When F replacing N (site 4 of 4) in Mo7CrN8 [P3m1] (4.17% F doping) is calculated with hybrid DFT (HSE06), the DOS near EF (about ±0.4 eV) is 0.250 states/eV per atom. When TiAu2Cu [P4/mmm] is calculated with LDA+SOC, the DOS near EF (about ±0.2 eV) is 0.813 states/eV per atom, the highest spin moment of any atom is 0.083 μ_B and the maximum absolute m_orb over all atomic sites is 0.003 μ_B. When a neutral vacancy on the Cu sublattice in HfPd2Cu [P4/mmm] (32 atoms per supercell) is calculated with DFT (PBEsol), the DOS near EF (about ±0.4 eV) is 0.331 states/eV per atom. We ran SevenNet-l3i5 (machine-learned potential) on LaZnSi [P63/mmc] (remark: without LO-TO splitting) and found that its highest optical phonon frequency at Γ is 263 1/cm. We ran hybrid DFT (HSE06) on Ti2W2AlC3 [P63mc] and found that its formation energy from the elements is -0.57 eV per atom. We ran hybrid DFT (HSE06) on In8Al4P6Sb3As3 [Cm] and found that its calculated energy band gap is 0.70 eV. When the (100) facet of Pt8In [I4/mmm] (8.4 Å thick layer) is calculated with DFT (r2SCAN), the DOS near EF (about ±0.2 eV) is 1.167 states/eV per atom. When a neutral vacancy on the Mg sublattice (next to 4 Se and 2 Te) in Mg2Pb2Se3Te [P1] (supercell size: 32 atoms, reference: pure elements) is calculated with PET-OMat-S (machine-learned potential), the formation energy is 2.45 eV. We ran PBEsol+DMFT on a (001) slab of CaRuO3 (around 8 angstroms thick, outermost oxygen swapped out for sulfur) and found that its largest long-lived d-shell local moment in the paramagnetic state is 0.752 μ_B, its largest instantaneous d-shell magnetic moment is 1.642 μ_B and its quasiparticle mass enhancement is 1.666. When Nb substituting for Ge in alpha-cristobalite GeO2 [P41212] (1 in 8) is calculated with r2SCAN+D3(BJ), the substitution energy is -1.02 eV. We ran SOGGA on neutral antisite Se on the Te sublattice (site 2 of 3) in Ta2Pt2Se5Te3 [P3m1] (36 atoms per supercell) and found that its DOS near EF (about ±0.4 eV) is 0.419 states/eV per atom. When YHf2Rh3 [P4/mmm] is calculated with DFT (PBEsol), the DOS near EF (about ±0.4 eV) is 0.727 states/eV per atom.